| crystal | space group | functional | remark | E_f [eV/atom] |
|---|---|---|---|---|
| TaMo8 | I4/mmm | r2SCAN | - | -0.07 |
| KRb3Br4F4 | Amm2 | SG4 | doubtful: it includes the strain energy of another functional's geometry | -1.80 |
| PtAgCu2 | Fm-3m | TM | - | -0.04 |
| BaYNO | P4/mmm | RPA@r²SCAN | - | -1.97 |
| CaPdRuSiGe | C2221 | SCAN | - | -0.77 |
| cubic Na3SbS4 | - | PBEsol | - | -0.78 |
| CdCu2O3 | Pmmn | HSE06 | - | -0.60 |
| InAl2P2Sb | Cm | LDA | doubtful: it includes the strain energy of another functional's geometry | -0.27 |
| Li6YLuAs4 | C2/m | N12 | - | -0.83 |
| SrCu2O4 | I41/a | HSE06 | doubtful: it includes the strain energy of another functional's geometry | -1.21 |
| TaNiAs | P63/mmc | PBEsol | - | -0.32 |
| Mg4ZnO5 | R-3m | r2SCAN | - | -2.74 |